orthorhombic Mo$_{4}$TaNb in Cmmm, +4.5% shear strain between [100] and [001]
functional: DFT-r2SCAN
remark: without LO-TO splitting
highest optical phonon frequency at Γ: 272 cm^-1

trigonal HgCdS$_{2}$ in P3m1
functional: DFT-PBEsol
remark: without LO-TO splitting
highest optical phonon frequency at Γ: 291 cm^-1